Simulation summary

At the rev-vdW-DF2 level, CH3C(C)CHC(C)CH2 adsorbed on Ru(0001) shows a net QTAIM charge on the adsorbate of -1.09 e, a change in work function due to adsorption of one adsorbate per 1.02 nm² of -0.85 eV and a highest-frequency harmonic mode of the adsorbate of 3042 1/cm.
At the r2SCAN+rVV10 level, bis(N,N'-diisopropylacetamidinato)cobalt adsorbed on α-cristobalite SiO2(101) with 4.9 single silanols per nm² (coverage 0.61 × 10¹⁴ cm⁻², molecular state) shows a net atoms-in-molecules (Bader) charge on the adsorbate of 0.09 e, an adsorption-induced vacuum level shift of -0.65 eV and a size of the Hirshfeld-partitioned spin moment on the adsorbed species of 2.96 Bohr magnetons.
At the r2SCAN+rVV10 level, trifluoroacetylacetone (enol) adsorbed on bare cubic TaN(100), distorted (coverage 0.65 per nm², intact) (remark: the thin slab distorts; the surface is metastable, as it has a lower form) shows a net atoms-in-molecules (Bader) charge on the adsorbate of -1.28 e and a work function change upon adsorption of 0.27 eV.
According to r2SCAN+rVV10, GaMe3 adsorbed on a free monolayer of MoS2 (coverage 0.72 × 10¹⁴ cm⁻², molecular state) has a net atoms-in-molecules (Bader) charge on the adsorbate of -0.02 e and an adsorption-induced vacuum level shift of 0.09 eV.
At the rev-vdW-DF2 level, CH3C(N)NC(CH2)CH2 adsorbed on Ni-terminated δ-Ni2Si(100) (axes b < a < c) shows a net QTAIM charge on the adsorbate of -1.25 e, a change in work function due to adsorption of one adsorbate per 1.05 nm² of -0.20 eV and a highest-frequency harmonic mode of the adsorbate of 3079 1/cm.
At the rev-vdW-DF2 level, SiN(C(CH3)(NCH(CH3)2))(CH(CH3)2) adsorbed on Ni/Si-terminated NiSi(111) shows a net QTAIM charge on the adsorbate of -0.30 e, a change in work function due to adsorption of one adsorbate per 1.54 nm² of -1.26 eV and a highest-frequency harmonic mode of the adsorbate of 3125 1/cm.
At the rev-vdW-DF2 level, Ti(N(CH3)2)2 adsorbed on Si-terminated TiSi(210) (axes b < c < a) shows a net QTAIM charge on the adsorbate of 0.11 e, a change in work function due to adsorption of one adsorbate per 0.97 nm² of -1.40 eV and a highest-frequency harmonic mode of the adsorbate of 2999 1/cm.
At the rev-vdW-DF2 level, CoH adsorbed on Si-terminated CoSi2(111) shows a net QTAIM charge on the adsorbate of -0.45 e, a change in work function due to adsorption of one adsorbate per 1.12 nm² of -0.14 eV and a highest-frequency harmonic mode of the adsorbate of 1350 1/cm.
According to rev-vdW-DF2, Rh(cyclo[C(CHCH3)CHCHCHCH])(chd) adsorbed on Rh(111) (chd: 1,3-cyclohexadiene) has a net QTAIM charge on the adsorbate of -0.16 e, a change in work function due to adsorption of one adsorbate per 1.57 nm² of -1.20 eV and a highest-frequency harmonic mode of the adsorbate of 3048 1/cm.
According to r2SCAN+rVV10, NH<sub>2</sub> on an isolated monolayer of WSe<sub>2</sub> (coverage 0.66 × 10¹⁴ cm⁻², molecular state) has a net atoms-in-molecules (Bader) charge on the adsorbate of -0.05 e, an adsorption-induced vacuum level shift of -0.13 eV and a size of the Hirshfeld-partitioned spin moment on the adsorbed species of 0.89 Bohr magnetons.
According to r2SCAN+rVV10, EtSH adsorbed on hydroxylated bixbyite Y2O3(111), with 3.1 bridging OH per nm² (coverage 0.52 × 10¹⁴ cm⁻², molecular state) (remark: at best metastable, as a reacted form is lower in r2SCAN+rVV10) has a net atoms-in-molecules (Bader) charge on the adsorbate of -0.06 e and an adsorption-induced vacuum level shift of -0.10 eV.
According to r2SCAN+rVV10, bare m-HfO<sub>2</sub>(-111) with adsorbed C<sub>2</sub>H<sub>6</sub> (coverage 0.76 × 10¹⁴ cm⁻², molecular state) has a net atoms-in-molecules (Bader) charge on the adsorbate of 0.01 e and an adsorption-induced vacuum level shift of -0.27 eV.
According to rev-vdW-DF2, W(CO)<sub>3</sub> on W(110) has a net QTAIM charge on the adsorbate of -3.07 e, a change in work function due to adsorption of one adsorbate per 1.14 nm² of -0.01 eV and a highest-frequency harmonic mode of the adsorbate of 1160 1/cm.
At the rev-vdW-DF2 level, CH<sub>3</sub>* on Al/Ni-terminated NiAl(110) precovered with 12.8 Al*/nm² (simulation cell of 0.94 nm² in the surface plane) (remark: the surface itself rearranges) shows a net QTAIM charge on the adsorbate of -0.70 e, an adsorption-induced work function change of 0.16 eV and a highest-frequency harmonic mode of the adsorbate of 3014 1/cm.
At the r2SCAN+rVV10 level, SiMe3(OEt) adsorbed on Si(100)-(2×1), with one OH and one H on each dimer, and every OH on the same side of the row (coverage 0.85 × 10¹⁴ cm⁻², molecular state) shows a net atoms-in-molecules (Bader) charge on the adsorbate of 0.05 e and an adsorption-induced vacuum level shift of -0.72 eV.
At the rev-vdW-DF2 level, TiCl<sub>2</sub>* on Al-terminated Al<sub>3</sub>Ti(110) shows a net QTAIM charge on the adsorbate of -0.47 e, a change in work function due to adsorption of one adsorbate per 1.4 nm² of 0.12 eV and a highest-frequency harmonic mode of the adsorbate of 369 1/cm.
At the rev-vdW-DF2 level, MoO(N(CH3)2) adsorbed on Mo(110) shows a net QTAIM charge on the adsorbate of -1.11 e, a change in work function due to adsorption of one adsorbate per 1.12 nm² of -0.78 eV and a highest-frequency harmonic mode of the adsorbate of 2996 1/cm.
At the rev-vdW-DF2 level, adsorbed cyclo-CCHCHCHCH on the (111) surface of copper shows a net QTAIM charge on the adsorbate of -0.60 e, a change in work function due to adsorption of one adsorbate per 0.9 nm² of -0.40 eV and a highest-frequency harmonic mode of the adsorbate of 3118 1/cm.
According to rev-vdW-DF2, AlCpCl adsorbed on Al-terminated RuAl(100) has a net QTAIM charge on the adsorbate of 0.17 e, a change in work function due to adsorption of one adsorbate per 1.07 nm² of 0.01 eV and a highest-frequency harmonic mode of the adsorbate of 3139 1/cm.
According to r2SCAN+rVV10, atomic F adsorbed on hydroxylated β-Ga2O3(010), with 5.8 terminal OH and 5.8 bridging OH per nm² (surface concentration 0.73E14 cm-2) (remark: a bond of the surface opens) has a net atoms-in-molecules (Bader) charge on the adsorbate of -0.78 e, an adsorption-induced vacuum level shift of 0.17 eV and a size of the Hirshfeld-partitioned spin moment on the adsorbed species of 0.00 Bohr magnetons.
At the rev-vdW-DF2 level, Hf(HN(CH3)2)(N(CH3)2)2(NH2) adsorbed on Hf/N-terminated HfN(100) (remark: the program warned about an electronic state) shows a net QTAIM charge on the adsorbate of -0.39 e, a change in work function due to adsorption of one adsorbate per 1.54 nm² of -0.84 eV and a highest-frequency harmonic mode of the adsorbate of 3400 1/cm.
At the r2SCAN+rVV10 level, BuPO3H2 adsorbed on hydroxylated α-Al2O3(0001), with 15.3 bridging OH per nm² (coverage 0.73 × 10¹⁴ cm⁻², molecular state) shows a net atoms-in-molecules (Bader) charge on the adsorbate of -0.09 e and an adsorption-induced vacuum level shift of 0.21 eV.
According to r2SCAN+rVV10, adsorption system of CHF<sub>3</sub> on hydroxylated TiO<sub>2</sub>(001) (anatase), 4.7 terminal OH nm^-2 (coverage 0.78 × 10¹⁴ cm⁻², molecular state) (remark: the real surface's reconstruction is left out) has a net atoms-in-molecules (Bader) charge on the adsorbate of -0.02 e and an adsorption-induced vacuum level shift of 0.17 eV.
According to r2SCAN+rVV10, adsorbed atomic fluorine on the pristine β-Mo<sub>2</sub>N(001) surface (surface concentration 0.69E14 cm-2) (remark: the surface is metastable, as it has a lower form; a bond of the surface opens) has a net atoms-in-molecules (Bader) charge on the adsorbate of -0.69 e, a work function change upon adsorption of 0.22 eV and a size of the Hirshfeld-partitioned spin moment on the adsorbed species of 0.00 Bohr magnetons.
At the rev-vdW-DF2 level, NH on Co(0001) shows a net QTAIM charge on the adsorbate of -0.68 e, a change in work function due to adsorption of one adsorbate per 0.85 nm² of -0.34 eV and a highest-frequency harmonic mode of the adsorbate of 3359 1/cm.
According to r2SCAN+rVV10, NH<sub>3</sub> on unpassivated Cu<sub>2</sub>O(111) (coverage 0.81 × 10¹⁴ cm⁻², molecular state) has a net atoms-in-molecules (Bader) charge on the adsorbate of 0.16 e and an adsorption-induced vacuum level shift of -0.79 eV.
According to r2SCAN+rVV10, the AlCl3/NiO(100) adsorption system with a bare substrate (molecularly adsorbed at 0.73 per nm²) (remark: no Hubbard U) has a net atoms-in-molecules (Bader) charge on the adsorbate of 0.12 e, an adsorption-induced vacuum level shift of 0.59 eV and a size of the Hirshfeld-partitioned spin moment on the adsorbed species of 0.03 Bohr magnetons.
According to rev-vdW-DF2, Mo(N(CH3)2)2 adsorbed on Si-terminated hexagonal MoSi2(10-11) has a net QTAIM charge on the adsorbate of -0.09 e, a change in work function due to adsorption of one adsorbate per 1.07 nm² of -1.25 eV and a highest-frequency harmonic mode of the adsorbate of 3014 1/cm.
At the r2SCAN+rVV10 level, HCOOH adsorbed on Ge(100)-(2×1), with one H on each dimer atom (coverage 0.78 per nm², intact) shows a net atoms-in-molecules (Bader) charge on the adsorbate of -0.05 e and an adsorption-induced vacuum level shift of -0.17 eV.
According to rev-vdW-DF2, the cyclic fragment cyclo[CH(SiI)CHCHCHCH] adsorbed on Si-terminated WSi<sub>2</sub>(112) in its tetragonal form has a net QTAIM charge on the adsorbate of -2.30 e, a change in work function due to adsorption of one adsorbate per 1.24 nm² of -0.20 eV and a highest-frequency harmonic mode of the adsorbate of 2974 1/cm.
According to rev-vdW-DF2, SiHN(CH<sub>3</sub>)<sub>2</sub> adsorbed on Ru/Si-terminated CsCl-type RuSi(110) has a net QTAIM charge on the adsorbate of 0.07 e, a change in work function due to adsorption of one adsorbate per 0.97 nm² of -0.96 eV and a highest-frequency harmonic mode of the adsorbate of 3024 1/cm.
According to r2SCAN+rVV10, B2H6 adsorbed on 4H-SiC(0001), with one OH on each top Si atom (coverage 1.02 per nm², intact) (remark: an idealized termination) has a net atoms-in-molecules (Bader) charge on the adsorbate of 0.00 e and an adsorption-induced vacuum level shift of 0.03 eV.